| compound | symmetry | functional | computed bandgap energy [eV] |
|---|---|---|---|
| hexagonal Au2 Cu3 In1 | #187 | r2SCAN+SOC | 0.0 |